Calculated properties

When the band of the wag of CH2 bonded to C and three Mo (one mode per cell) at the reacting site before the step Et* → CH2=CH2* + H* (earlier: Et is adsorbed alone) on clean Mo(110) (in-plane cell area of 1.1 nm²) is calculated with rev-vdW-DF2 (remark: not checked against measurements), the out-of-plane IR intensity per cell is 1.7 km/mol.

We ran r²SCAN on substitutional Ru on the Si sublattice at the Σ5 (310)/[001] STGB in fluorite CoSi2 (one solute per 0.89 nm² of boundary area) (remark: not checked against measurements; the host has moments that may be an artifact; the fracture surfaces are metastable) and found that its Δ(2γ_int) per solute atom in the Rice-Wang model, solute in the as-cleaved position (negative = embrittling) is 0.42 eV, its Δ(2γ_int), solute left at its as-cleaved site is 0.08 J/m² and its free-surface segregation energy ΔE_seg^FS in CoSi2, relative to the solute on a substitutional bulk site, with the solute where cleavage leaves it (negative = segregation favored) is -0.87 eV.

When an ordered monolayer of the phosphonic acid C18H39O3P (R-PO(OH)2 → RPO3H* + ½ H2, R = octadecyl) on clean Co(0001) (coverage 4.76 molecules nm⁻², 1 per surface cell) is calculated with optB88-vdW on rev-vdW-DF2 geometries (remark: this kind of calculation missed its lab check; such changes were mostly too negative; noisy by about 0.05 eV), the work function change upon coating is -1.58 eV.

We ran r2SCAN+rVV10 on the reaction Sn* + 4 F* + N2H4(g) → Sn vacancy + SnF4(N2H4)(g) at a top Sn atom (originally bonded to 6 F) on SnF4 (001) surface (surface area of 1.65 nm² per cell) (remark: not checked against measurements) and found that its energy of the overall reaction per atom removed is 3.09 eV.

We ran harmonic transition-state theory on rev-vdW-DF2 on the reaction CH3CH2I* → CH2CH2I* + H* on Rh(111) precovered with 3.0 PF3 per nm² (1.01 nm² cell) (remark: this method missed its lab check on clean surfaces' barriers; further bonds break past the saddle) and found that its log10(kf/s⁻¹) at 200 °C is 4.6, its log10(kf/s⁻¹) at 300 °C is 6.0 and its log10(kf/s⁻¹) at 400 °C is 6.9.

When the reaction AlH2(MeCp)* → AlH(MeCp)* + H* on Al-terminated D023-ZrAl3(110) is calculated with RPBE//rev-vdW-DF2, the ETS − EIS, with the adsorbed reactant as initial state is 0.36 eV and the transition-state energy relative to the gas-phase reactant is -1.18 eV.

We ran r2SCAN+rVV10 on the reaction NMe2* → NMe* + CH3* (ligand's decomposition on a metal; following HNMe2 → NMe2* + H) on bare Cu(111) (0.88 nm² cell) and found that its Bader charge of reacting N (TS) is -1.01 e and its Bader charge of reacting C (TS) is -0.10 e.

We ran harmonic transition-state theory on optB88-vdW//rev-vdW-DF2 on HCl(ads) → Cl(ads) + H(ads) on Al/Rh-terminated RhAl(110) with a preadsorbed O coverage of 8.9 nm⁻² (in-plane cell area 1.01 nm²) (remark: the same calculation in rev-vdW-DF2 missed its lab check on clean surfaces' barriers; the surface itself rearranges; the saddle has no imaginary mode on a rigid slab; may include a further rebuilding of the surface) and found that its 300 °C reverse rate constant per site at unit coverages, log10(k/s⁻¹) is 2.1.

When gallium on the silicon site near the interface of Si3N4 on polar-face Al0.25Ga0.75N (2.8 Å into the amorphous Si3N4 from interface 2, the N face, (000-1), of Al0.25Ga0.75N against Si3N4, at a site bonded to 4 N) is calculated with HSE06 (remark: one site in one model; this method missed its lab check), the isotropic Si-29 hyperfine coupling constant of the atom with the largest spin density, charge state -2 is -421.7 MHz.

When a substitutional Cu impurity at the Al site in ordered AlSb0.75As0.25 (space group P-43m) (ordered alloy) is calculated with HSE06 (remark: this method missed its lab check), the highest stable charge state is 0.00 e and the lowest value of q among the stable charge states is -2 e.

When WBr5 + SiH2Cl2 → WHBr4 + SiHBrCl2 (gas-phase ligand exchange) is calculated with ωB97M-V//ωB97X-D3(BJ) (remark: not checked against measurements; strong spin-orbit coupling is left out), the activation enthalpy at 298 K relative to the separated reactants on the doublet surface is 50.4 kJ mol⁻¹.

When gaseous GaMe2F (name: fluorodimethylgallium) is calculated with G0W0@ωB97X-D3(BJ)//ωB97X-D3(BJ) (remark: not checked against measurements), the binding energy of occupied level 8, counted from the highest, with levels of like energy grouped is 26.4 eV and the binding energy of occupied level 9, counted from the highest, with levels of like energy grouped is 34.6 eV.

We ran r²SCAN on a (0001) slab of IrAl3 (space group P63/mmc) (Na3As prototype, 15.5 Å thick slab, 1 × 1 surface cell, relaxed, planar cut between layers spaced 1.24 Å, both terminations Al, the Al atom at a depth of 1.06 Å from the outermost atom) (remark: r2SCAN probably overstates the clean faces' magnetism; may depend on the slab's thickness) and found that its outward displacement from the ideal bulk position is 0.18 Å, its in-plane shift Δr∥ from the bulk lattice site is 0.00 Å, its q_Bader is 1.92 e, its minimum Al-Ir distance is 2.474 Å and its local magnetic moment is 0.00 Bohr magnetons.

We ran rev-vdW-DF2 on subsurface interstitial F under the stepped Ir(211) surface (the most weakly bound atom of an adsorbed layer of 9.6 F atoms/nm² (7 per cell), with the others left on the surface, most stable site up to 2.15 Å deep) (remark: metastable, as a structure with a displaced host atom lies over 1 eV lower) and found that its ν_min(F) (lowest of 3 modes, fixed host) is 343 cm^-1, its ν_mid(F) (middle of 3 modes, fixed host) is 418 cm^-1 and its vibrational wavenumber of F in the frozen host (highest of its three modes) is 447 cm^-1.

When a substitutional Sb impurity at the Al site in platinum dialuminide (space group Fm-3m) is calculated with r²SCAN, the Sb Bader charge is 0.28 e, the atomic magnetic moment of antimony is 0 Bohr magnetons, the defect relaxation volume is 8.1 Å^3, the minimum Sb-Pt distance is 2.64 Å and the minimum Sb-Al distance is 3.01 Å.

When an extra Ag atom in amorphous SiOCN with 11% H (Fermi level at mid-gap) is calculated with r²SCAN (remark: not checked against measurements; the glass is a bond-switching model), the thermodynamically stable charge state is 1 e.